InGaZnO4 (amorphous, low density, 4.75 g/cm³), O atom (bonded to 2 In and 1 Ga; 2.07 Å from the defect) at an O vacancy (charge +2; the missing O was bonded to 2 In and 1 Ga; nearest metals In at 1.9 Å, In at 2.5 Å, Ga at 2.7 Å, Ga at 3.4 Å and In at 3.8 Å) by r2SCAN (remark: not checked against measurements; a learned potential made the glass; without the cell's charged background, about 0.2 eV higher per unit of positive charge; with the core hole its sign may differ) → initial-state O 1s binding-energy shift (relative to its element's mean in the defect-free film) 0.64 eV, initial-state O 1s binding-energy shift (relative to the same atom without the defect) 0.57 eV